Simulation summary

Calculations on Fe2 In1 Y2 (space group #65) (+1.6% (010) biaxial strain, out-of-plane dimension fixed) with r²SCAN+rVV10 yield a N(E) within ~0.2 eV of E_F of 0.802 states/eV per atom, an energy relative to the unstrained structure of 6.671 meV atom⁻¹ and a mean in-plane stress (negative in compression) of 3.146 GPa.
With BEEF-vdW, we obtain for Co4 Nb2 Pt3 (space group #164) a N(E) within ~0.2 eV of E_F of 1.184 states/eV per atom, a spin polarization around the Fermi energy of -48.59 % and a max. atomic spin moment m_s of 1.438 μ_B.
Calculations on Cu1 Lu2 O4 (space group #139) with r2SCAN yield a N(E) within ~0.2 eV of E_F of 0.094 states/eV per atom.
With vdW-DF2, we obtain for Sn5Pb2Si3 (space group Imm2) a N(E) within ~0.2 eV of E_F of 0.209 states/eV per atom.
With OFR2, we obtain for Ge2 Se6 Te1 (space group #12) a N(E) within ~0.2 eV of E_F of 0.154 states/eV per atom.
Calculations on Ce1 Co1 Sb2 (space group #129) (biaxial ε_∥ = +1.6%, (110) plane) with r2SCAN yield a N(E) within ~0.2 eV of E_F of 0.993 states/eV per atom, a spin polarization around the Fermi energy of 35.54 % and a max. atomic spin moment m_s of 1.186 μ_B.
Calculations on Cr1 Ta2 (space group #139) ([110] axis strained uniaxially by +0.5%) with v2-sregTM yield a N(E) within ~0.2 eV of E_F of 1.157 states/eV per atom and a mean Fermi speed of 3.696 10⁵ m/s.
With PBEsol, we obtain for Mg1 N1 Zr3 (space group #221) a N(E) within ~0.2 eV of E_F of 0.479 states/eV per atom, a G_H of 73.72 GPa, a Hill-averaged Young's modulus of 187.3 GPa, a C11 of 240.1 GPa, a C12 of 83.97 GPa and a C44 of 70.95 GPa.